formula	case	functional	remark	shortest bond length B-F [Å]	longest bond length B-F [Å]	bond length B-O (to the surface) [Å]	height above the adsorbate-free surface's top heavy atom [Å]
α-cristobalite SiO2(101) with 4.9 single silanols per nm²	B atom (bonded to 3 F, and to O of the surface) of intact adsorbed BF3, coverage 0.61 per nm²	r2SCAN+rVV10	-	1.34	1.38	1.66	1.4
4H-SiC(0001), with one OH on each top Si atom	B atom (bonded to 3 F, and to O of the surface) of intact adsorbed BF3, coverage 1.02 per nm²	r2SCAN+rVV10	an idealized termination	1.35	1.38	1.63	1.6